Computed values

PtNiTa (I4mm) | r²SCAN | magnetic moment: 0.00 μB/atom
ScZnCsSe$_3$ (Cmcm) | r²SCAN | magnetic moment: 0.00 μB/atom
Ge2PoO6 (P-31m) | DD-RSH-CAM with spin-orbit coupling | calculated band gap: 3.20 eV
Zr2RhIrBi2 (P-4m2) | r²SCAN+D4 | density: 11.29 g/cm³ | energy above competing phases: 0 meV/atom